Formula & Space group & observed & Method & Result \\
\hline
Ge & Im-3m & Ge (Fd-3m): cohesive energy = 372 kJ/mol (bulk heat of sublimation); Ge (fcc, Fd-3m): density = 5.32 g/cm³ (293 K) & r2SCAN meta-GGA & density 6.45 g/cm³; energy above competing phases 583 meV/atom; cohesive energy 3.30 eV/atom; states at Fermi level 0.47 per eV per atom \\
B2O3 & C2 & B2O3 (amorphous): density = 1812 kg/m³ (298 K); B2O3 (phase not stated): cohesive energy = 748.81 kcal/mol (single crystal, 0 K) & DFT (PBE) & density 0.81 g/cm³; cohesive energy 6.75 eV/atom \\